Calculated properties

Q: What does LDA give for SnGe2Sb2Te6 (R3m)?
A: The density of states within about 0.4 eV of the Fermi level is 0.265 states/eV per atom.

Task: estimate the r²SCAN+D3(BJ) result for Ta4V4Al3Sn (P2/m).
Answer: density of states within about 0.4 eV of the Fermi level 0.739 states/eV per atom and energy of mixing from TaVSn and TaVAl in the Imma structure -14.17 meV/atom

Task: estimate the r²SCAN result for GaAl5N3As3 (P3m1).
Answer: density of states within about 0.4 eV of the Fermi level 0.072 states/eV per atom

Task: estimate the GGA-PBEsol result for Fe2BiSbO8 (Immm) (remark: not the ground state).
Answer: density of states within about 0.4 eV of the Fermi level 0.460 states/eV per atom, spin polarisation near the Fermi level -45.05 % and largest spin moment on one atom 1.960 μB

Task: estimate the GGA-PBEsol result for Sr2PdPtBi2 (Pc).
Answer: density of states within about 0.4 eV of the Fermi level 0.444 states/eV per atom, shear modulus (Hill average) 20.18 GPa, Young's modulus (Hill average) 54.47 GPa, Poisson's ratio (Hill average) 0.350, longitudinal speed of sound in a polycrystal 3.138 km/s and transverse speed of sound in a polycrystal 1.508 km/s

Task: estimate the GGA-PBEsol result for Ba3Lu2O7 (I4/mmm) (+2% biaxial strain in the (110) plane, other dimensions held).
Answer: density of states within about 0.4 eV of the Fermi level 0.964 states/eV per atom, energy relative to the unstrained cell 9.620 meV/atom and mean in-plane stress, positive in tension 4.282 GPa

Q: What does WC give for Au2Zn (C2/m)?
A: The density of states within about 0.4 eV of the Fermi level is 0.271 states/eV per atom.

Q: What does HSE give for Ta8CoSi3 (P422)?
A: The density of states within about 0.4 eV of the Fermi level is 0.453 states/eV per atom, the shear modulus (Hill average) is 136.4 GPa, the Young's modulus (Hill average) is 343.0 GPa, the highest zone-centre vibration of the computed cell is 441.6 cm⁻¹, the energy of mixing from Ta2Si and Ta2Co in the I4/mcm structure is -31.84 meV/atom and the Poisson's ratio (Hill average) is 0.257.

Task: estimate the r²SCAN+SOC result for cobalt digermanide (Cmce).
Answer: density of states within about 0.4 eV of the Fermi level 0.391 states/eV per atom

Q: What does HSE give for CaYAu2Zn2 (C2/m)?
A: The density of states within about 0.4 eV of the Fermi level is 0.512 states/eV per atom.

Q: What does rev-vdW-DF2 give for In4AuSb5 (Imm2)?
A: The density of states within about 0.4 eV of the Fermi level is 0.445 states/eV per atom.

Task: estimate the GGA-PBEsol result for Ru3RhSn8 (P422) (+1% biaxial strain in the (100) plane).
Answer: density of states within about 0.4 eV of the Fermi level 0.574 states/eV per atom, energy relative to the unstrained cell 2.981 meV/atom and mean in-plane stress, positive in tension 2.392 GPa

Q: What does WC give for ordered Zr2.5Ti0.5Sn (I4/mmm)?
A: The density of states within about 0.4 eV of the Fermi level is 1.312 states/eV per atom.

Task: estimate the mBEEF result for LaCoAgSi2 (F222).
Answer: density of states within about 0.4 eV of the Fermi level 0.320 states/eV per atom, spin polarisation near the Fermi level -2.59 % and largest spin moment on one atom 1.700 μB

Task: estimate the r²SCAN result for Hf2NbRh6Zn3 (Immm).
Answer: density of states within about 0.4 eV of the Fermi level 0.420 states/eV per atom

Q: What does WC give for YHfSb (I4/mmm)?
A: The density of states within about 0.4 eV of the Fermi level is 0.910 states/eV per atom.

Task: estimate the LDA result for VIr (C2/m).
Answer: density of states within about 0.4 eV of the Fermi level 1.095 states/eV per atom

Task: estimate the rSCAN result for WHf3S8 (P-6m2).
Answer: density of states within about 0.4 eV of the Fermi level 0.229 states/eV per atom

Task: estimate the vdW-DF-C09 result for Al3In2NAs4 (Imm2).
Answer: density of states within about 0.4 eV of the Fermi level 0.057 states/eV per atom and energy of mixing from In5NAs4 and Al5NAs4 in the Imm2 structure 53.13 meV/atom

Q: What does r²SCAN give for CaYIr4 (F-43m)?
A: The density of states within about 0.4 eV of the Fermi level is 0.743 states/eV per atom.

Q: What does MS2 give for NiAl2 (Fm-3m) (remark: doubtful)?
A: The density of states within about 0.4 eV of the Fermi level is 0.381 states/eV per atom.

Q: What does TPSS give for TiCu (Pmmm) (using the TiIr cell parameters)?
A: The density of states within about 0.4 eV of the Fermi level is 1.119 states/eV per atom, the spin polarisation near the Fermi level is 12.57 % and the largest spin moment on one atom is 0.724 μB.

Task: estimate the LDA result for LaZr2Ga2 (Fmmm).
Answer: density of states within about 0.4 eV of the Fermi level 1.133 states/eV per atom

Q: What does SCAN+rVV10 give for VNi2Pd (P4/mmm)?
A: The density of states within about 0.4 eV of the Fermi level is 0.884 states/eV per atom, the spin polarisation near the Fermi level is 76.80 %, the largest spin moment on one atom is 1.294 μB and the energy of mixing from VPd3 and VNi3 in the Pm-3m structure is 40.50 meV/atom.